First-principles data

[transition-state theory on HSE06-D3(BJ)//r²SCAN+rVV10] amorphous HfO2 with 6.7 OH per nm², 1-octanethiol adsorbed, 2.39 nm² cell, gas at 10 Pa (remark: not checked against measurements; one patch of a glass that a learned potential made): common logarithm of the fraction of sites occupied by the intact molecule at equilibrium at 250 °C, disregarding reactions = -0.1
[transition-state theory on optB88-vdW//r²SCAN+rVV10] clean c-TaN(100), distorted, pentakis(dimethylamido)tantalum adsorbed on a full inhibitor layer of bis(dimethylamino)dimethylsilane (bound by SiMe2(NMe2)2 → SiC4H12N* + C2H6N*; 1.3 per nm²), less one molecule per cell,, in-plane cell area 1.54 nm², pressure of the gas 10 Pa (remark: not checked against measurements; its electronic state is in doubt; the ideal slab's distortion is peculiar to this cell; with estimated vibrations): common logarithm of the fraction of sites occupied by the intact molecule at equilibrium at 250 °C, disregarding reactions = -1.1
[transition-state theory on optB88-vdW//r²SCAN+rVV10] bare TiN(100) surface, H2 adsorbed on a full inhibitor layer of octylphosphonic acid (bound by OctPO3H2 → PC8H18O3* + ½ H2; 5.0 per nm²), in-plane cell area 1.78 nm², pressure of the gas 10 Pa (remark: r2SCAN+rVV10 missed its lab check on layers' densities and losses): common logarithm of the fraction of sites occupied by the intact molecule at equilibrium at 250 °C, disregarding reactions = -10.0
[transition-state theory on HSE06-D3(BJ)//r²SCAN+rVV10] amorphous SiO2 with 4.1 OH/nm², bis(1-dimethylamino-2-propoxo)nickel adsorbed, in-plane cell area 1.45 nm², pressure of the gas 10 Pa (remark: not checked against measurements; one patch of a glass that a learned potential made; the slab has a lower form): common logarithm of the fraction of sites occupied by the intact molecule at equilibrium at 250 °C, disregarding reactions = 0.0